DFT results

a body-centered tetragonal In (001)/tetragonal Ti₅Te₄ (110) stack, coincidence cell 2 was studied in r²SCAN+rVV10, where its work of separation equals 0.656 J/m², its shortest interatomic distance across the interface equals 2.97 Å and its Φ(In) − Φ(Ti₅Te₄) equals 0.224 eV.

Fm-3m SnF3(111) on Fm-3m K2PtCl6(111) was studied in r²SCAN+rVV10, where its work of separation equals 0.259 J/m², its shortest interatomic distance across the interface equals 2.53 Å and its interface dipole barrier equals 0.560 eV.

Within r²SCAN+rVV10, a tetragonal Sn (100)/hexagonal MoN (11-20) stack is found to have a work of separation of 2.14 J/m², a shortest interatomic distance across the interface of 2.20 Å and a Φ(Sn) − Φ(MoN) of 0.108 eV.

Within r²SCAN+rVV10, I41/amd HfSiO4(110) on P42/mnm TiO2(100), fit 2 is found to have a work of separation of 2.04 J/m², a shortest interatomic distance across the interface of 1.94 Å and an interface dipole barrier of 0.299 eV.

Within r²SCAN+rVV10, a tetragonal TiAl (101)/tetragonal InBi (001) stack is found to have a work of separation of 1.26 J/m², a shortest interatomic distance across the interface of 2.74 Å and a Φ(TiAl) − Φ(InBi) of -0.0498 eV.

Within r²SCAN+rVV10, a fluorite CaF₂ (110)/spinel MgSc₂S₄ (110) stack is found to have a work of separation of 0.614 J/m², a shortest interatomic distance across the interface of 1.98 Å and an interface dipole barrier of -1.67 eV.

Within r²SCAN+rVV10, a cubic LaZn (100)/orthorhombic GeSe (100) stack, coincidence cell 3 (remark: this method failed a lab check: work of separation) is found to have a work of separation of 2.74 J/m².

Within r²SCAN+rVV10, a tetragonal LuVO₄ (100)/hexagonal MoTe₂ (0001) stack is found to have a work of separation of 0.380 J/m², a shortest interatomic distance across the interface of 3.13 Å and an interface dipole barrier of 0.220 eV.

Within r²SCAN+rVV10, a tetragonal TiAl₃ (112)/monoclinic Ca₃V₂O₈ (201) stack (remark: this method failed a lab check: work of separation) is found to have a work of separation of 1.35 J/m².

P21/m ZrTe3(10-1) on R-3m Bi2Te3(0001) was studied in r²SCAN+rVV10 (remark: this method failed a lab check: work of separation), where its work of separation equals 0.304 J/m².

a trigonal La₂O₃ (0001)/M'-GdTaO₄ (010) stack was studied in r²SCAN+rVV10, where its work of separation equals 1.40 J/m², its shortest interatomic distance across the interface equals 2.29 Å and its interface dipole barrier equals -1.25 eV.

Within r²SCAN+rVV10, a c-BN (110)/rhombohedral CaGa₂As₂ (10-14) stack is found to have a work of separation of 0.475 J/m², a shortest interatomic distance across the interface of 2.44 Å and an interface dipole barrier of 0.426 eV.